Calculated properties

* ZnWO4 (space group P2/c): PBEsol computed maximum bandgap in the neighbourhood of the Fermi energy 2.801 eV, computed HOMO-LUMO gap 2.801 eV
* B1 Ni1 Rh2 Sc1 (space group #123), v_Ni^0, 30 atoms per supercell: PBEsol electronic DOS in a window of about ±0.4 eV centered on the Fermi energy 0.226 states/eV per atom
* In3GaP2Sb2 (space group R3m), (11-20) surface, 6.5 Å film: r2SCAN conduction band minimum below the vacuum level 4.5 eV
* Mo1 S3 Se1 Ta1 (space group #160), Br_Se, 1 in every 4 substituted: optB88-vdW substitutional energy 0.3 eV
* Ag1 Co1 H6 K2 (space group #164), Ag_K^0, 30-atom supercell, elemental reference states: LDA (remark: doubtful: it includes the strain energy of another functional's geometry) formation energy E_f 2.4 eV
* Ge1 Pt1 Sb1(010) slab (space group #14), 12.9 Å slab: PBEsol electronic DOS in a window of about ±0.2 eV centered on the Fermi energy 0.339 states/eV per atom
* Nb2MoS6, sheet: LDA (VWN) electronic DOS in a window of about ±0.4 eV centered on the Fermi energy 0.616 states/eV per atom
* InGa3P4 (space group Amm2), Ge substituting for P (next to 4 Ga), 1 in 16: r2SCAN computed maximum bandgap in the neighbourhood of the Fermi energy 1.422 eV, computed HOMO-LUMO gap 0.000 eV
* Ir1 O4 Rb4(010) slab (space group #12), 9.7 Å slab: r2SCAN (remark: doubtful: two programs disagree under PBEsol) magnetization M 0.3 μB/atom
* Al2 Nb1 Ni8 Rh1 (space group #123), Pt_Rh, 1 in every 4 substituted: r2SCAN electronic DOS in a window of about ±0.4 eV centered on the Fermi energy 0.804 states/eV per atom
* Ag2ZnSnS4 (space group I-42m), Cd substituting for Ag, 1 in 8: SCAN+rVV10 (remark: doubtful: it includes the strain energy of another functional's geometry) substitutional energy -0.2 eV
* ordered Cd0.25Hg0.5Zn0.25Te (space group #115), Cd_Zn^0, 32-atom supercell, elemental reference states: PET-OMAD-S+D3(BJ) (machine-learned potential) formation energy E_f 0.0 eV